Calculated properties

## HfZrV$_{2}$S$_{8}$ (space group No. 10), opposite spins on successive (001) layers
PBE+D3(BJ) results
calculated band gap: 0.00 eV

## AlB3N4 (space group Imm2)
HSE06 hybrid DFT results
calculated band gap: 4.42 eV

## TiMn3O6 (space group R3)
GGA-PBE results
density: 4.869 g/cm³
mean distance to the nearest neighbour: 1.940 Å
lattice constant a: 5.064 Å
lattice constant c: 14.22 Å
mean distance from the Mn site to its 6 nearest neighbours: 2.081 Å

## CdF$_{2}$, 2D sheet, uniaxial Δa/a$_{0}$ = +3.2% at fixed transverse dimensions, with a the shortest lattice vector
HSEsol results
electron affinity: 4.51 eV